DFT results

compound; case; theory; quadrupole coupling eQVzz/h of ⁶⁹Ga [MHz]; net spin on the atom (in its Voronoi cell) [electrons]
hexagonal GaN; scandium–vacancy complex (Sc_{Ga}–V_{Ga}), charge 0, spin 3/2, about Cs symmetry, nucleus: Ga with 4 N at 1.93 to 1.94 Å, 1.94 Å from the atom with the most spin, mean of 2 alike; PBEsol on HSE06 geometries; 6.38; 0.002